First-principles data

We ran r²SCAN on a substrate-free layer, 1.18 nm thick, parallel to the (111) plane of molybdenum (space group Im-3m) (13 atomic layers, with 5.8 H atoms/nm² adsorbed in an ordered layer on the top face, 300 K, current along [10-1]) (remark: not checked against measurements) and found that its ballistic conductance per unit width at E − EF = -0.2 eV is 6.90 G₀/nm, its ballistic conductance per unit width at E − EF = -0.1 eV is 6.48 G₀/nm, its ballistic conductance per unit width at E − EF = +0.1 eV is 6.52 G₀/nm and its ballistic conductance per unit width at E − EF = +0.2 eV is 5.74 G₀/nm.